Relaxed structures from a DFT study of the reaction O-H* + O-W(NtBu)2(NMe2)* → (O)2W(NtBu)2* + HNMe2 (later ligand exchange; following O-H* + W(NtBu)2(NMe2)2 → O-W(NtBu)2(NMe2)* + HNMe2; the grafted W is bonded to one O and two OH of the surface) on hydroxylated α-Al2O3(0001), with 15.3 bridging OH per nm²

They can include metastable forms, forms that only their symmetry keeps from distorting, and reference structures, such as a clean host or a free molecule. Many lattices were held, and may come from another functional. Learned potentials proposed many of the starting structures, and made any amorphous part.

A free molecule (12 C, 30 H, 4 N and 1 W atoms), relaxed in r2SCAN+rVV10:
47
pbc="F F F"
W -0.043 -0.761 -0.186
C 0.89 0.868 3.253
C 1.73 0.718 1.978
C 3.088 0.095 2.318
C 1.933 2.088 1.323
N 1.04 -0.157 1.073
H 0.728 -0.109 3.717
H -0.085 1.299 3.011
H 1.394 1.518 3.974
H 3.689 -0.021 1.412
H 3.638 0.726 3.022
H 2.951 -0.892 2.768
H 0.966 2.536 1.083
H 2.502 1.982 0.396
H 2.475 2.763 1.993
C -0.496 2.574 -2.064
C -1.588 1.704 -1.433
C -2.18 2.403 -0.205
C -2.693 1.436 -2.461
N -1.019 0.444 -1.036
H 0.302 2.762 -1.342
H -0.061 2.067 -2.929
H -0.908 3.534 -2.392
H -2.944 1.773 0.256
H -1.398 2.589 0.536
H -2.634 3.359 -0.483
H -2.283 0.924 -3.335
H -3.15 2.374 -2.791
H -3.473 0.805 -2.027
C 0.727 -1.792 -2.92
N 1.087 -1.655 -1.522
C 2.381 -2.247 -1.235
H 0.642 -2.851 -3.207
H -0.227 -1.304 -3.121
H 1.493 -1.337 -3.567
H 2.378 -3.326 -1.446
H 2.645 -2.1 -0.188
H 3.164 -1.791 -1.86
C -0.967 -2.795 1.849
N -1.299 -2.004 0.678
C -2.66 -2.242 0.238
H 0.047 -2.578 2.185
H -1.038 -3.872 1.633
H -1.661 -2.577 2.675
H -2.9 -1.616 -0.621
H -3.375 -2.017 1.045
H -2.808 -3.295 -0.047

A slab (49 Al, 10 C, 44 H, 3 N, 84 O and 1 W atoms), relaxed in r2SCAN+rVV10 with the first 35 atoms held:
191
Lattice="12.5758 0 0 -6.2879 10.891 0 0 0 25" pbc="T T F"
Al 0.001 0 6
Al 8.085 1.556 6
Al 3.594 3.112 6
Al -0.897 4.668 6
Al 7.187 6.224 6
Al 2.696 7.78 6
Al -1.796 9.335 6
O 11.002 0.59 6.137
O 1.299 1.069 6.137
O 3.871 1.453 6.137
O 6.511 2.146 6.137
O 9.383 2.625 6.137
O -0.621 3.009 6.137
O 2.019 3.702 6.137
O 4.892 4.181 6.137
O 7.464 4.565 6.137
O -2.472 5.258 6.137
O 0.401 5.737 6.137
O 2.972 6.121 6.137
O 5.612 6.814 6.137
O -4.091 7.293 6.137
O -1.519 7.677 6.137
O 1.121 8.369 6.137
O 3.994 8.848 6.137
O 6.565 9.233 6.137
O -3.37 9.925 6.137
O -0.498 10.404 6.137
O 2.074 10.789 6.137
Al 5.391 1.038 7.002
Al 0.899 2.594 7.002
Al 8.984 4.149 7.002
Al 4.492 5.705 7.002
Al 0.001 7.261 7.002
Al -4.491 8.817 7.002
Al 3.594 10.373 7.002
Al 2.695 0.517 7.279
Al 10.779 2.074 7.278
Al 6.291 3.632 7.277
Al 1.796 5.188 7.275
Al -2.695 6.744 7.28
Al 5.391 8.298 7.281
Al 0.899 9.854 7.28
O 4.276 0.066 8.279
O 6.787 0.558 8.275
O 9.598 0.93 8.275
O -0.216 1.624 8.28
O 2.294 2.117 8.269
O 5.107 2.486 8.273
O 7.869 3.179 8.278
O 10.381 3.67 8.276
O 0.614 4.044 8.273
O 3.378 4.737 8.268
O 5.892 5.229 8.276
O 8.701 5.6 8.278
O -1.114 6.291 8.278
O 1.399 6.781 8.279
O 4.21 7.154 8.28
O 6.971 7.848 8.282
O -3.093 8.34 8.279
O -0.283 8.711 8.279
O 2.48 9.399 8.28
O 4.993 9.891 8.277
O -4.775 10.269 8.278
Al 8.086 1.552 9.15
Al 3.592 3.116 9.116
Al -0.898 4.667 9.143
Al 0.002 -0.001 9.15
Al 7.192 6.227 9.156
Al 2.698 7.777 9.156
Al -1.798 9.336 9.156
Al 5.388 1.033 9.607
Al 0.896 2.592 9.604
Al 8.977 4.15 9.607
Al 4.501 5.707 9.603
Al -0.005 7.267 9.607
Al -4.488 8.822 9.616
Al 3.59 10.366 9.608
O 3.845 1.667 10.441
O 2.203 3.607 10.445
O 4.71 4.071 10.441
O 8.361 0.116 10.46
O 11.184 0.47 10.456
O 1.113 0.972 10.465
O 6.698 2.03 10.459
O 9.198 2.518 10.456
O -0.616 3.236 10.465
O 7.461 4.79 10.464
O -2.288 5.144 10.462
O 0.211 5.626 10.456
O 2.982 6.333 10.463
O 5.801 6.701 10.47
O 8.299 7.186 10.466
O -1.522 7.904 10.462
O 1.31 8.248 10.469
O 3.809 8.736 10.468
O 6.571 9.459 10.474
O -3.195 9.822 10.477
O -0.682 10.298 10.461
Al 1.797 5.191 11.346
Al 2.681 0.541 11.437
Al 10.773 2.068 11.374
Al 6.301 3.626 11.397
Al -2.693 6.745 11.39
Al 5.395 8.293 11.395
Al 0.901 9.846 11.389
Al 3.613 3.083 11.636
Al 12.553 0.013 11.713
Al 8.061 1.57 11.718
Al -0.926 4.677 11.703
Al 7.164 6.238 11.73
Al 2.679 7.786 11.734
Al -1.825 9.375 11.722
O 5.139 2.639 12.506
O 4.057 0.006 12.608
O 6.954 0.431 12.612
O 9.602 1.1 12.565
O -0.447 1.538 12.584
H 0.314 2.132 12.644
O 7.678 3.099 12.617
O -2.034 3.551 12.61
H 8.437 3.708 12.641
O 0.621 4.252 12.648
O 3.185 4.572 12.631
O 6.025 5.107 12.607
O 8.711 5.766 12.564
O -1.31 6.205 12.616
O 1.568 6.631 12.582
H -0.576 6.846 12.626
O 4.224 7.313 12.57
O 6.77 7.764 12.632
O -2.949 8.229 12.599
O -0.285 8.881 12.57
O 2.272 9.307 12.631
O 5.148 9.772 12.615
O -4.779 10.522 12.622
H 4.777 0.657 12.664
O 2.462 2.12 12.663
H 3.937 5.19 12.732
H 7.537 8.363 12.669
H 3.027 9.923 12.66
H 7.379 0.139 13.424
H -1.613 3.255 13.424
H 0.631 4.87 13.397
H 5.566 9.482 13.432
H 1.658 0.075 13.465
H 9.75 1.395 13.465
H 5.082 2.839 13.451
H 6.371 4.801 13.451
H 8.883 5.996 13.478
H 1.82 6.304 13.464
H 4.364 7.583 13.478
H -2.586 7.972 13.451
H -0.128 9.166 13.472
W 2.313 3.143 14.337
H 11.462 0.797 14.713
H 5.632 0.892 14.763
H 3.86 5.72 14.887
H 6.582 3.166 15.022
N 1.871 5.039 15.041
N 3.882 2.894 15.117
N 1.095 2.249 15.236
H 2.695 6.953 15.43
H -5.303 10.44 15.379
H -0.168 4.726 15.478
C 2.967 5.884 15.492
H 10.99 2.274 15.582
C 11.471 1.294 15.685
H 0.394 6.392 15.708
H 4.298 0.332 15.773
C 5.193 0.959 15.761
C 0.676 5.332 15.817
C 6.097 3.283 15.998
C 4.833 2.414 16.086
C 0.339 1.47 16.179
H 5.843 4.336 16.151
C 0.993 0.091 16.33
H 10.893 0.708 16.407
H 5.91 0.574 16.494
H 3.235 5.679 16.543
H 2.031 0.192 16.656
H 6.819 2.988 16.766
H 0.819 5.14 16.894
H -5.837 10.38 17.066
C 0.316 2.183 17.538
C 4.236 2.502 17.492
H -0.223 3.129 17.461
H 3.364 1.849 17.569
H 3.919 3.526 17.709
H 1.33 2.394 17.883
H 4.968 2.194 18.245
H -0.188 1.559 18.282

A slab (49 Al, 10 C, 44 H, 3 N, 84 O and 1 W atoms), relaxed in r2SCAN+rVV10 with the first 35 atoms held:
191
Lattice="12.5758 0 0 -6.2879 10.891 0 0 0 25" pbc="T T F"
Al 0.001 0 6
Al 8.085 1.556 6
Al 3.594 3.112 6
Al -0.897 4.668 6
Al 7.187 6.224 6
Al 2.696 7.78 6
Al -1.796 9.335 6
O 11.002 0.59 6.137
O 1.299 1.069 6.137
O 3.871 1.453 6.137
O 6.511 2.146 6.137
O 9.383 2.625 6.137
O -0.621 3.009 6.137
O 2.019 3.702 6.137
O 4.892 4.181 6.137
O 7.464 4.565 6.137
O -2.472 5.258 6.137
O 0.401 5.737 6.137
O 2.972 6.121 6.137
O 5.612 6.814 6.137
O -4.091 7.293 6.137
O -1.519 7.677 6.137
O 1.121 8.369 6.137
O 3.994 8.848 6.137
O 6.565 9.233 6.137
O -3.37 9.925 6.137
O -0.498 10.404 6.137
O 2.074 10.789 6.137
Al 5.391 1.038 7.002
Al 0.899 2.594 7.002
Al 8.984 4.149 7.002
Al 4.492 5.705 7.002
Al 0.001 7.261 7.002
Al -4.491 8.817 7.002
Al 3.594 10.373 7.002
Al 2.696 0.519 7.278
Al 10.78 2.075 7.279
Al 6.289 3.631 7.278
Al 1.798 5.187 7.279
Al -2.694 6.742 7.278
Al 5.391 8.299 7.279
Al 0.899 9.855 7.277
O 4.276 0.066 8.277
O 6.789 0.558 8.277
O 9.599 0.932 8.279
O -0.215 1.624 8.278
O 2.297 2.116 8.276
O 5.108 2.487 8.277
O 7.87 3.177 8.279
O 10.381 3.671 8.276
O 0.618 4.046 8.279
O 3.377 4.735 8.282
O 5.888 5.226 8.274
O 8.7 5.599 8.276
O -1.111 6.288 8.278
O 1.399 6.783 8.275
O 4.206 7.153 8.281
O 6.969 7.846 8.277
O -3.095 8.339 8.273
O -0.281 8.711 8.276
O 2.479 9.403 8.276
O 4.992 9.896 8.275
O -4.774 10.268 8.275
Al 0.002 0.001 9.148
Al -0.896 4.666 9.15
Al 7.185 6.221 9.146
Al 2.693 7.781 9.143
Al -1.795 9.332 9.146
Al 8.087 1.554 9.153
Al 3.597 3.109 9.151
Al 5.391 1.036 9.606
Al 0.899 2.597 9.608
Al 8.982 4.148 9.605
Al 4.485 5.704 9.612
Al 0 7.263 9.606
Al -4.494 8.819 9.603
Al 3.593 10.376 9.607
O -1.531 7.897 10.444
O 8.364 0.117 10.465
O 11.188 0.481 10.463
O 1.114 0.966 10.459
O 3.873 1.676 10.459
O 6.699 2.03 10.465
O 9.198 2.519 10.464
O -0.621 3.238 10.457
O 2.207 3.586 10.47
O 4.71 4.072 10.46
O 7.464 4.787 10.458
O -2.284 5.145 10.459
O 0.223 5.645 10.477
O 2.955 6.338 10.474
O 5.799 6.7 10.459
O 8.295 7.186 10.454
O 1.314 8.255 10.462
O 3.81 8.743 10.451
O 6.566 9.46 10.456
O -3.187 9.814 10.461
O -0.686 10.295 10.458
Al 2.698 0.518 11.378
Al 10.783 2.079 11.384
Al 6.295 3.626 11.384
Al 1.803 5.171 11.415
Al -2.703 6.74 11.367
Al 5.399 8.302 11.383
Al 0.898 9.849 11.385
Al 12.556 0.024 11.714
Al 8.068 1.57 11.724
Al 3.58 3.128 11.717
Al -0.913 4.693 11.715
Al 7.162 6.242 11.712
Al 2.698 7.792 11.696
Al -1.82 9.355 11.713
H -0.612 6.892 12.539
O 4.242 7.331 12.522
O -0.276 8.871 12.517
O 6.937 0.436 12.595
H 4.835 0.587 12.641
O 9.612 1.102 12.57
O -0.413 1.552 12.612
O 2.457 1.994 12.61
H 0.341 2.168 12.619
O 5.119 2.653 12.568
O 7.666 3.094 12.626
O -2.041 3.566 12.604
H 8.422 3.708 12.645
O 0.623 4.242 12.567
O 3.182 4.647 12.619
O 6.046 5.106 12.603
O 8.706 5.767 12.558
O -1.322 6.23 12.61
O 6.781 7.771 12.616
O -2.95 8.223 12.593
H 7.544 8.376 12.632
O 2.272 9.296 12.636
O 5.149 9.782 12.602
O -4.766 10.441 12.563
O -2.218 10.874 12.624
H 3.924 5.277 12.65
O 1.623 6.697 12.727
H 3.028 9.91 12.681
H 7.275 0.138 13.443
H 2.883 1.678 13.412
H -1.645 3.297 13.438
H 6.445 4.823 13.43
H -2.567 7.941 13.428
H 5.561 9.456 13.407
H 9.775 1.378 13.473
H 5.274 2.937 13.47
H 0.748 4.544 13.482
H 8.868 6.037 13.463
H 4.266 7.515 13.467
H -0.058 8.858 13.46
H -4.612 10.719 13.466
W 1.613 6.846 14.62
H 5.82 6.898 14.722
H -0.026 2.825 14.751
H 2.444 3.204 14.994
H -1.336 7.008 15.228
N 0.361 8.246 15.245
N 0.97 5.34 15.289
N 3.167 7.285 15.342
H -1.68 8.758 15.329
H 4.914 9.251 15.309
H 1.786 9.787 15.308
H 0.089 10.328 15.412
H 5.113 5.49 15.541
C -0.227 3.27 15.729
H -1.163 3.836 15.685
C 5.454 6.521 15.682
C -1.004 7.953 15.662
C 0.804 9.55 15.722
C 2.253 3.437 16.045
C 0.923 4.189 16.163
C 4.303 7.375 16.228
C 4.728 8.847 16.308
H -0.35 2.454 16.447
H 3.075 4.06 16.407
H 6.288 6.522 16.393
H 2.227 2.511 16.629
H -1.083 7.887 16.758
H 3.938 9.447 16.767
H 0.867 9.576 16.82
H 5.638 8.953 16.905
C 0.684 4.661 17.6
H 3.67 5.824 17.607
C 3.917 6.888 17.628
H -0.279 5.173 17.674
H 1.467 5.355 17.91
H 3.046 7.438 17.994
H 0.677 3.808 18.287
H 4.744 7.036 18.328

A slab (49 Al, 10 C, 44 H, 3 N, 84 O and 1 W atoms), relaxed in r2SCAN+rVV10 with the first 35 atoms held:
191
Lattice="12.5758 0 0 -6.2879 10.891 0 0 0 25" pbc="T T F"
Al 0.001 0 6
Al 8.085 1.556 6
Al 3.594 3.112 6
Al -0.897 4.668 6
Al 7.187 6.224 6
Al 2.696 7.78 6
Al -1.796 9.335 6
O 11.002 0.59 6.137
O 1.299 1.069 6.137
O 3.871 1.453 6.137
O 6.511 2.146 6.137
O 9.383 2.625 6.137
O -0.621 3.009 6.137
O 2.019 3.702 6.137
O 4.892 4.181 6.137
O 7.464 4.565 6.137
O -2.472 5.258 6.137
O 0.401 5.737 6.137
O 2.972 6.121 6.137
O 5.612 6.814 6.137
O -4.091 7.293 6.137
O -1.519 7.677 6.137
O 1.121 8.369 6.137
O 3.994 8.848 6.137
O 6.565 9.233 6.137
O -3.37 9.925 6.137
O -0.498 10.404 6.137
O 2.074 10.789 6.137
Al 5.391 1.038 7.002
Al 0.899 2.594 7.002
Al 8.984 4.149 7.002
Al 4.492 5.705 7.002
Al 0.001 7.261 7.002
Al -4.491 8.817 7.002
Al 3.594 10.373 7.002
Al 2.696 0.518 7.278
Al 10.779 2.076 7.279
Al 6.29 3.631 7.279
Al 1.796 5.188 7.277
Al -2.695 6.742 7.28
Al 5.391 8.298 7.278
Al 0.899 9.855 7.278
O 4.276 0.065 8.278
O 6.787 0.558 8.275
O 9.598 0.932 8.277
O -0.215 1.622 8.278
O 2.296 2.117 8.275
O 5.106 2.486 8.273
O 7.868 3.181 8.279
O 10.379 3.671 8.274
O 0.616 4.045 8.279
O 3.377 4.737 8.276
O 5.889 5.228 8.279
O 8.698 5.599 8.282
O -1.114 6.289 8.278
O 1.401 6.782 8.277
O 4.207 7.156 8.275
O 6.971 7.846 8.278
O -3.094 8.337 8.276
O -0.282 8.71 8.277
O 2.48 9.402 8.281
O 4.991 9.894 8.277
O -4.772 10.268 8.275
Al 0.004 -0.001 9.145
Al 8.084 1.558 9.15
Al 3.596 3.112 9.139
Al 2.698 7.779 9.148
Al -0.903 4.665 9.151
Al 7.187 6.225 9.159
Al -1.797 9.333 9.15
Al 5.392 1.036 9.606
Al 0.896 2.597 9.607
Al 8.974 4.153 9.615
Al 4.496 5.703 9.597
Al -0.008 7.264 9.603
Al -4.491 8.812 9.606
Al 3.59 10.376 9.607
O 8.358 0.124 10.455
O 11.186 0.478 10.464
O 1.115 0.966 10.461
O 3.862 1.664 10.453
O 6.695 2.036 10.456
O 9.198 2.521 10.462
O -0.624 3.234 10.452
O 2.211 3.593 10.464
O 4.694 4.063 10.452
O 7.449 4.79 10.472
O -2.283 5.142 10.466
O 0.216 5.642 10.46
O 2.986 6.345 10.472
O 5.787 6.719 10.453
O 8.294 7.183 10.465
O -1.526 7.898 10.457
O 1.306 8.249 10.462
O 3.81 8.743 10.469
O 6.568 9.463 10.454
O -3.187 9.806 10.464
O -0.687 10.293 10.459
Al 2.695 0.502 11.384
Al 10.78 2.079 11.385
Al 6.286 3.626 11.413
Al 1.784 5.201 11.37
Al -2.694 6.732 11.391
Al 5.404 8.302 11.366
Al 0.894 9.856 11.378
Al 12.557 0.029 11.709
Al 8.063 1.581 11.713
Al 3.569 3.087 11.691
Al -0.901 4.684 11.725
Al 7.158 6.231 11.736
Al 2.656 7.797 11.716
Al -1.816 9.343 11.72
H 4.111 5.15 12.372
O 0.655 4.213 12.528
O 6.004 5.119 12.542
O -0.267 8.857 12.55
O 6.916 0.451 12.577
H 4.827 0.59 12.637
O 9.603 1.094 12.565
O -0.419 1.547 12.614
O 2.448 1.999 12.612
H 0.331 2.17 12.627
O 5.105 2.646 12.551
O 7.649 3.081 12.625
O -2.03 3.555 12.61
O 3.274 4.685 12.593
O 8.709 5.761 12.557
O -1.312 6.207 12.62
O 6.762 7.767 12.614
O -2.945 8.217 12.604
H 7.53 8.367 12.633
O 2.27 9.342 12.586
O 5.166 9.775 12.614
H 3 9.986 12.592
O -4.77 10.438 12.565
O -2.219 10.868 12.62
H 8.366 3.735 12.684
O 1.703 6.605 12.699
H -0.567 6.832 12.659
O 4.193 7.385 12.674
H 2.844 1.714 13.44
H -1.644 3.273 13.444
H 5.599 5.211 13.44
H -2.573 7.931 13.444
H 4.26 8.004 13.412
H 5.635 9.496 13.408
H 7.235 0.216 13.452
H 9.756 1.371 13.47
H 5.316 2.887 13.455
H 0.865 4.42 13.46
H 8.857 5.957 13.483
H -0.094 9.055 13.472
H -4.607 10.709 13.469
W 2.713 6.078 14.327
H 1.269 9.666 14.7
H 3.715 9.975 14.752
H 0.009 2.775 14.875
N 4.571 5.387 14.913
H 3.947 3.379 14.973
H -1.009 5.179 14.987
N 1.631 4.903 15.097
H 5.601 7.215 15.071
N 2.695 7.555 15.281
H 5.678 3.638 15.358
C 4.656 4.044 15.47
H 6.502 5.81 15.636
C 5.5 6.268 15.604
C 1.236 9.404 15.76
C 3.719 9.691 15.807
H 1.351 2.377 15.949
C 0.423 2.954 15.871
H 0.399 8.722 15.936
C -0.587 5.254 15.994
H 4.68 9.223 16.045
C 0.709 4.443 16.107
C 2.566 8.721 16.104
H -0.379 6.311 16.186
H 1.09 10.307 16.36
H 3.625 10.598 16.413
H 4.423 4.025 16.548
H -0.282 2.574 16.617
H 5.194 6.475 16.643
H -1.326 4.903 16.721
C 1.327 4.625 17.495
H 2.235 4.023 17.588
C 2.58 8.339 17.588
H 1.595 5.67 17.653
H 1.708 7.729 17.833
H 3.481 7.768 17.829
H 2.557 9.237 18.212
H 0.624 4.316 18.275

A slab (49 Al, 10 C, 44 H, 3 N, 84 O and 1 W atoms), relaxed in r2SCAN+rVV10 with the first 35 atoms held:
191
Lattice="12.5758 0 0 -6.2879 10.891 0 0 0 25" pbc="T T F"
Al 0.001 0 6
Al 8.085 1.556 6
Al 3.594 3.112 6
Al -0.897 4.668 6
Al 7.187 6.224 6
Al 2.696 7.78 6
Al -1.796 9.335 6
O 11.002 0.59 6.137
O 1.299 1.069 6.137
O 3.871 1.453 6.137
O 6.511 2.146 6.137
O 9.383 2.625 6.137
O -0.621 3.009 6.137
O 2.019 3.702 6.137
O 4.892 4.181 6.137
O 7.464 4.565 6.137
O -2.472 5.258 6.137
O 0.401 5.737 6.137
O 2.972 6.121 6.137
O 5.612 6.814 6.137
O -4.091 7.293 6.137
O -1.519 7.677 6.137
O 1.121 8.369 6.137
O 3.994 8.848 6.137
O 6.565 9.233 6.137
O -3.37 9.925 6.137
O -0.498 10.404 6.137
O 2.074 10.788 6.137
Al 5.39 1.038 7.002
Al 0.899 2.594 7.002
Al 8.984 4.149 7.002
Al 4.492 5.705 7.002
Al 0.001 7.261 7.002
Al -4.49 8.817 7.002
Al 3.594 10.373 7.002
Al 2.695 0.517 7.279
Al 10.779 2.073 7.28
Al 6.291 3.63 7.277
Al 1.797 5.191 7.276
Al -2.694 6.743 7.279
Al 5.39 8.298 7.279
Al 0.9 9.854 7.279
O 4.274 0.071 8.282
O 6.786 0.56 8.278
O 9.599 0.932 8.278
O -0.215 1.623 8.282
O 2.294 2.116 8.28
O 5.106 2.488 8.279
O 7.872 3.176 8.28
O 10.386 3.667 8.281
O 0.614 4.042 8.281
O 3.379 4.731 8.272
O 5.892 5.223 8.274
O 8.704 5.595 8.277
O -1.115 6.291 8.278
O 1.396 6.785 8.273
O 4.212 7.155 8.27
O 6.974 7.845 8.276
O -3.094 8.34 8.274
O -0.285 8.715 8.276
O 2.479 9.403 8.278
O 4.991 9.894 8.276
O -4.776 10.269 8.278
Al 3.596 3.115 9.135
Al 7.193 6.22 9.148
Al 8.088 1.552 9.154
Al -0.9 4.671 9.152
Al 2.699 7.783 9.158
Al -1.798 9.335 9.153
Al 6.285 10.886 9.151
Al 5.388 1.038 9.61
Al 0.895 2.59 9.602
Al 8.986 4.145 9.612
Al 4.502 5.714 9.593
Al -0.005 7.274 9.604
Al -4.495 8.812 9.608
Al 3.588 10.366 9.614
O 0.21 5.63 10.449
O 2.972 6.343 10.416
O 5.812 6.696 10.448
O 8.358 0.125 10.461
O 11.184 0.474 10.467
O 1.103 0.962 10.469
O 3.854 1.684 10.463
O 6.694 2.036 10.465
O 9.203 2.52 10.472
O -0.6 3.226 10.491
O 2.199 3.608 10.468
O 4.704 4.078 10.46
O 7.466 4.783 10.46
O -2.276 5.132 10.468
O 8.309 7.179 10.455
O -1.525 7.907 10.454
O 1.304 8.254 10.462
O 3.8 8.736 10.461
O 6.558 9.448 10.46
O -3.19 9.815 10.461
O -0.691 10.303 10.467
Al 1.805 5.249 11.309
Al 2.681 0.513 11.373
Al 10.786 2.067 11.4
Al 6.296 3.628 11.388
Al -2.68 6.736 11.38
Al 5.379 8.274 11.401
Al 0.901 9.852 11.387
Al 8.064 1.576 11.725
Al 3.585 3.135 11.688
Al -0.885 4.68 11.729
Al 7.176 6.24 11.709
Al -1.82 9.366 11.726
Al 6.244 10.861 11.719
Al 2.658 7.782 11.753
O 4.225 7.319 12.502
O 4.039 0.011 12.616
O 6.929 0.448 12.6
O 9.604 1.11 12.572
O 2.365 2.075 12.579
O 5.098 2.655 12.557
O 7.654 3.099 12.627
O -1.989 3.549 12.627
O 3.217 4.682 12.609
O 6.027 5.118 12.587
H 3.999 5.272 12.573
O 8.714 5.76 12.564
O -1.301 6.213 12.588
O 1.609 6.604 12.622
H -0.549 6.831 12.645
O 6.781 7.76 12.608
O -2.953 8.225 12.59
H 7.538 8.37 12.62
O -0.275 8.881 12.55
O 2.256 9.321 12.621
O 5.115 9.752 12.594
O -4.769 10.452 12.554
H 4.798 0.62 12.652
O -0.446 1.472 12.659
H 0.405 1.922 12.717
H 1.095 3.441 12.738
H 8.396 3.729 12.659
O 0.701 4.327 12.661
H 3.028 9.914 12.65
H 7.296 0.156 13.439
H 9.766 1.351 13.484
H 2.676 1.861 13.466
H 5.258 2.871 13.477
H -1.616 3.286 13.473
H 6.359 4.868 13.454
H 8.85 6.028 13.475
H 4.246 7.137 13.454
H -2.618 7.96 13.451
H -0.049 9.027 13.47
H 5.41 9.447 13.456
H -4.568 10.596 13.479
W 1.881 5.618 14.343
H -2.01 5.545 14.772
H -1.294 8.013 14.796
H 5.726 7.649 14.887
N 3.317 6.42 15.038
H 3.616 2.236 15.144
N 2.15 3.782 15.13
H 3.528 9.067 15.077
H 0.114 3.304 15.234
H 4.235 3.911 15.172
H 1.189 1.898 15.277
N 0.476 6.086 15.286
C 3.432 3.262 15.528
C 1.075 2.949 15.608
C -1.815 5.554 15.848
C -0.991 7.921 15.842
H 5.862 6.2 15.884
C 5.463 7.219 15.859
H -0.133 8.58 16.007
C -0.61 6.465 16.137
C 3.945 7.189 16.087
C 3.381 8.615 16.063
H -1.604 4.531 16.172
H 2.305 8.589 16.256
H -2.701 5.904 16.388
H -1.815 8.253 16.48
H 3.52 3.186 16.626
H 5.96 7.8 16.642
H 1.026 2.928 16.712
H 3.864 9.239 16.822
C 3.662 6.531 17.442
H 4.095 5.528 17.47
C -0.212 6.335 17.612
H 2.586 6.439 17.597
H 0.165 5.329 17.815
H 0.57 7.055 17.864
H -1.076 6.525 18.258
H 4.093 7.119 18.258
